Simulation summary

Calculations on the (101) Cu₂SiSe₄ surface (space group I-42m) (4.7 Å film) with GGA-PBEsol yield an average DOS within approximately ±0.2 eV of the Fermi level of 0.985 states/eV per atom.
With GGA-PBEsol, we obtain for the (111) Cr₂Pt₆B surface (space group Fm-3m) (13.8 Å film) an average DOS within approximately ±0.2 eV of the Fermi level of 0.949 states/eV per atom, a spin polarisation near the Fermi level of 69.61 % and a highest spin moment of any atom of 3.381 μ_B.
With GGA-PBEsol, we obtain for Y₂Rh₂Zn (space group C2/c) an average DOS within approximately ±0.2 eV of the Fermi level of 0.529 states/eV per atom.
With AM05, we obtain for the (11-20) ordered Ba₀.₅Ca₀.₅CuSi surface (space group P-3m1) (6.1 Å film) an average DOS within approximately ±0.2 eV of the Fermi level of 0.912 states/eV per atom.
Calculations on the (100) surface of TiTa2Si2 (space group P4/mbm) (9.9 Å film) with r²SCAN yield an average DOS within approximately ±0.2 eV of the Fermi level of 0.682 states/eV per atom.
Calculations on the (110) TiPdCuIn surface (space group F-43m) (4.4 Å film) with r²SCAN yield an average DOS within approximately ±0.2 eV of the Fermi level of 0.852 states/eV per atom.
With r2SCAN+rVV10, we obtain for the (11-20) surface of CrWN2 (space group R3m) (8.5 Å film) (remark: not the ground state) an average DOS within approximately ±0.2 eV of the Fermi level of 0.204 states/eV per atom, a spin polarisation near the Fermi level of 57.96 % and a highest spin moment of any atom of 3.232 μ_B.
With rMS-RPBEl, we obtain for the (11-20) surface plane of ScSe (scandium monoselenide) (space group P-6m2) (12.6 Å film) an average DOS within approximately ±0.2 eV of the Fermi level of 0.795 states/eV per atom.
Calculations on the (100) surface of V2Pd (space group P4/nmm) (7.4 Å film) with DFT-LDA yield an average DOS within approximately ±0.2 eV of the Fermi level of 1.297 states/eV per atom, a spin polarisation near the Fermi level of 1.87 % and a highest spin moment of any atom of 1.527 μ_B.
With r²SCAN, we obtain for NiCuAl (space group I4mm) an average DOS within approximately ±0.2 eV of the Fermi level of 0.427 states/eV per atom and an average electron speed at the Fermi level of 6.727 10⁵ m/s.
With OFR2, we obtain for ordered Ba₀.₇₅Sr₀.₂₅ (space group P-6m2) an average DOS within approximately ±0.2 eV of the Fermi level of 1.670 states/eV per atom and an average electron speed at the Fermi level of 1.864 10⁵ m/s.
With GGA-PBEsol, we obtain for the (100) surface of Ti5MoCu2 (space group I4/mmm) (11.1 Å film) an average DOS within approximately ±0.2 eV of the Fermi level of 1.441 states/eV per atom.